Q: What does LAK with a full core hole on r2SCAN geometries give for an O atom (of a hydroxyl; neighbours Zn at 2.02 Å (which has 4 O), Zn at 2.03 Å (4 O), Zn at 2.08 Å (4 O); H at 0.997 Å; 1.0 Å from the defect) at interstitial H (charge +1; as a hydroxyl; nearest metals Zn at 2.3 Å, Zn at 2.4 Å, Zn at 2.6 Å, In at 2.8 Å and Zn at 3.0 Å) in amorphous 5:1:3 indium-gallium-zinc oxide (remark: such values missed their lab check; a learned potential made the glass)?
A: The shift of the onset of the O K-edge absorption (relative to the same atom without the defect) is 2.25 eV and the shift of the centroid of the O K-edge absorption (relative to the same atom without the defect) is 1.03 eV.

Q: What does HSE06+D3(BJ) give for S on O's site near the interface of amorphous HfO2 on monolayer MoS2 (1.4 Å into the amorphous HfO2 from interface 2, at a site bonded to 4 Hf) (remark: one site in one model)?
A: The net spin moment (charge state 0) is 0.00 μB, the length of the S atom's shortest bond, to Hf (charge state 0) is 2.463 Å and the intrinsic atomic orbital (IAO) charge of the S atom (charge state 0) is -0.51 e.

Task: estimate the ωB97M-V/SMD//B3LYP-D4 result for rupture of the Si–O linkage of Si(C2H5)(CH3)2–OSiH3 by aqueous HF accompanied by H3O⁺, as a cluster model of a silylated oxide or low-k film (reactants plus 3 explicit H2O, preformed etchant complex conc. 1 M, direct non-adduct route) (remark: this method missed its lab check).
Answer: electronic energy of the reactant complex relative to the separated reactants -39.7 kJ/mol, electronic energy of the transition state relative to the separated reactants (Si-F forms, Si-O breaks and 3 H transfers) 19.1 kJ/mol and electronic energy of the product complex relative to the separated reactants -54.8 kJ/mol

Q: What does PBEsol + non-self-consistent spin-orbit coupling on rescaled r2SCAN geometries give for an isolated [001] nanowire with a diameter of 0.58 nm, made of HfSi2 (hafnium disilicide) (Cmcm, orthorhombic) (6-atom Hf2Si4 repeat unit)?
A: The density of states at the Fermi level is 0.779 states/(eV atom).

Q: What does DD-RSH-CAM give for a Be-for-Ta substitution in LiNbO3-type lithium tantalate (remark: a charge may not be stable)?
A: The transition level above valence band (+2/+1) is 2.72 eV, the transition level below conduction band (+2/+1) is 3.82 eV, the transition level above valence band (+1/0) is 2.74 eV and the transition level below conduction band (+1/0) is 3.80 eV.

Q: What does ωB97M-V/SMD//B3LYP-D4 give for the aqueous cleavage of the Si-O bond of Si(C6H5)(OH)2-OSiH3 (a cluster model of a low-k film or a silane's monolayer) by water (3 further explicit waters, in pure water, associative path) (remark: this method missed its lab check; the change with temperature is unreliable)?
A: The Gibbs energy barrier at 80 °C (largest rise from the reactants or any minimum reached first) is 98.2 kJ/mol, the log10 of the Eyring rate per bond in s⁻¹ (80 °C, in pure water) is -1.7, the Gibbs energy barrier at 160 °C (largest rise from the reactants or any minimum reached first) is 114.0 kJ/mol and the log10 of the Eyring rate per bond in s⁻¹ (160 °C, in pure water) is -0.8.

Q: What does G0W0@ωB97X-D3(BJ)//ωB97X-D3(BJ) give for gaseous Zr(OEt)3 (name: triethoxozirconium) (remark: not checked against measurements)?
A: The binding energy of occupied level 13 (counted from the highest, with levels of like energy grouped) is 20.2 eV, the binding energy of occupied level 14 (counted from the highest, with levels of like energy grouped) is 23.7 eV, the binding energy of occupied level 15 (counted from the highest, with levels of like energy grouped) is 29.6 eV, the binding energy of occupied level 16 (counted from the highest, with levels of like energy grouped) is 35.5 eV and the binding energy of occupied level 17 (counted from the highest, with levels of like energy grouped) is 36.6 eV.

Q: What does HSE06+D3(BJ) give for a V_S–NH complex near the a-SiO2/monolayer MoS2 interface (at a depth of 1.5 Å in single-layer MoS2 from interface 1) (remark: one site in one model; not checked against measurements)?
A: The passivation reaction energy (negative if exothermic) exchanging atoms with N2 molecules and H2 molecules (Fermi level at mid-gap of monolayer MoS2) is -3.06 eV and the passivation reaction energy (negative if exothermic) from NH3, releasing H2 (Fermi level at mid-gap of monolayer MoS2) is -1.94 eV.